Simulation summary

crystal; system; theory; remark; result
O-deficient monoclinic ZrO2 (P21/c) with 1.56% of O sites vacant and uncompensated; lattice-matched to the (111) plane of the polar phase at 0% biaxial strain, in its own lowest-energy orientation, Zr32O63 supercell; r2SCAN+rVV10; the monoclinic phase is strongly distorted; "V per cation 35.54 Å^3; σin-plane, mean (+ tensile, − compressive) 3.2 GPa"
magnesium-doped ZrO2 in the polar Pca2_1 phase, Mg on 3.12% of cation sites with compensating V_O on 1.56% of O sites; film orientation (111), +3% biaxial strain, Zr31MgO63 simulation cell, one quasi-random structure; r2SCAN+rVV10; the polar phase is strongly distorted; "V per cation 34.93 Å^3; average anion off-centring along the polar direction, relative to the fluorite sites 0.217 Å; σin-plane, mean (+ tensile, − compressive) 7.8 GPa"